Calculated properties

| compound | space group | case | method | remark | result |
|---|---|---|---|---|---|
| ruthenium metal | P6$_{3}$/mmc | Os diffusing by the vacancy mechanism, on Ru's site, paired with a vacancy of Ru | RPBE on r2SCAN geometries | the same calculation in r2SCAN missed its lab check on differences between solutes | E$_{a}$ for diffusion, equilibrium c$_{v}$ 5.11 eV; E$_{a}$ for diffusion at constant c$_{v}$ 2.47 eV |
| molybdenum phosphide | P-6m2 | Ca diffusing by the vacancy mechanism, on Mo's site, paired with a vacancy of Mo, rich limits set by the pure elements or spontaneous vacancies, ignoring other compounds | RPBE on r2SCAN geometries | the same calculation in r2SCAN missed its lab check; a structure wasn't relaxed in its final electronic state; diffusion in real samples may be far faster | activation energy for diffusion including vacancy formation in the molybdenum-rich limit 5.56 eV; activation energy for diffusion including vacancy formation in the phosphorus-rich limit 4.31 eV |
| tungsten semicarbide | P-31m | Os diffusing by the vacancy mechanism, on W's site, paired with a vacancy of W, rich limits set by the pure elements or spontaneous vacancies, ignoring other compounds | optB86b-vdW on r2SCAN geometries | the same calculation in r2SCAN missed its lab check; diffusion in real samples may be far faster | activation energy for diffusion including vacancy formation in the tungsten-rich limit 4.13 eV; activation energy for diffusion including vacancy formation in the carbon-rich limit 4.05 eV |
| Ru$_{2}$Al$_{3}$ | I4/mmm | Co diffusing by the vacancy mechanism, on Al's site, paired with a vacancy of Al, rich limits set by the pure elements or spontaneous vacancies, ignoring other compounds | r2SCAN | this method missed its lab check; an upper bound; diffusion in real samples may be far faster | activation energy for diffusion including vacancy formation in the ruthenium-rich limit 2.91 eV; activation energy for diffusion including vacancy formation in the aluminum-rich limit 4.19 eV |